Calculated properties

Cd3Sn3WO12 (space group R3), neutral Cd-on-Sn antisite, 38-atom cell
functional: BEEF-vdW
total magnetic moment per cell: 2 μB
max. atomic spin moment m_s: 0.326 μB

TiCuAl4 (space group I4/mmm, #139)
functional: DFT-PBEsol
DOS within ~0.4 eV of E_F: 0.822 states/eV per atom
Hill shear modulus: 43.73 GPa
modulus of elasticity (Hill average): 111.4 GPa
single-crystal elastic constant C11: 99.82 GPa
single-crystal elastic constant C12: 73.84 GPa
single-crystal elastic constant C13: 54.47 GPa

CuAl2AsSe2 (space group I-4m2, #119), Bi dopant on a Se site, 1 of 10 replaced
functional: evGW0@r2SCAN
remark: doubtful
computed widest DOS gap near the Fermi level E_F: 0.627 eV

CsCl-type KF, (110) face, slab thickness = 11.2 Å
functional: DFT (r2SCAN)
valence band maximum below the vacuum level: 5.78 eV
observed: KF (Fm-3m): ionisation energy 10.44 eV (photoelectric threshold)

AgCu6 (space group I4/mmm), Zn substituting for Ag, 1 in 5
functional: DFT-PBEsol
DOS within ~0.4 eV of E_F: 0.292 states/eV per atom

CrZn4Ir4 (space group Cm, #8)
functional: DFT-PBEsol
remark: doubtful: the cell and its end members may not have kept one structure
mixing enthalpy with respect to I4/mmm CrIr8 and I4/mmm CrZn8: -66.06 meV/atom

TaWMo2 (space group Imm2, #44)
functional: DFT (r2SCAN)
unit-cell parameter a: 3.187 Å
lattice parameter b: 4.499 Å
unit cell dimension c: 9.037 Å

SnSi5C3Ge3 (space group Pmm2, #25), B dopant on a C site (site 1 of 3), 1 of 12 replaced
functional: r2SCAN+SOC
DOS within ~0.4 eV of E_F: 0.096 states/eV per atom

Sc2NiGa, thin (110)-oriented layer, film thickness ~9 Å, plane indexed on the ordered lattice, Co replacing the outermost Ni atoms
functional: DFT-PBEsol
average nearest-neighbor distance: 2.623 Å
thickness t measured between outermost atomic centres: 6.878 Å
substituent–host NN distance in the slab: 2.440 Å

Sr2CrN3 (space group P-1), (001) surface, 6.0 Å film
functional: PBEsol+DMFT
maximum dynamically screened moment of a d shell in the paramagnetic state: 0.000 μB
maximum instantaneous local moment of a d shell: 1.726 μB

filled skutterudite LaRu4As12
functional: r2SCAN+SOC
DOS within ~0.4 eV of E_F: 0.424 states/eV per atom

Ti3Ir2Si3 (space group Cmcm, #63), Cu dopant on an Ir site, 1 of 12 replaced
functional: DFT-PBEsol
DOS within ~0.4 eV of E_F: 0.651 states/eV per atom

Eu2PBr (space group R-3m)
functional: hybrid DFT (HSE06)
remark: doubtful
computed band-gap energy: 0.25 eV

CdIn4P4S (space group R3m, #160), Ge dopant on an In site (site 4 of 4), 1 of 16 replaced
functional: MS1
remark: doubtful: it includes the strain energy of another functional's geometry
energy of substitution: 1.30 eV

Ti4AuAsN2 (space group P-6m2, #187), Sn dopant on an As site, 1 of 4 replaced
functional: optB86b-vdW
remark: doubtful: it includes the strain energy of another functional's geometry
energy of substitution: 1.52 eV

Fe5Co6Al, (001) film, about 12 Å thick ({110} on the underlying cubic axes), with Ir for the outermost Co
functional: DFT-PBEsol
DOS within ~0.2 eV of E_F: 0.611 states/eV per atom
spin polarisation near the Fermi level: -29.48 %
max. atomic spin moment m_s: 2.911 μB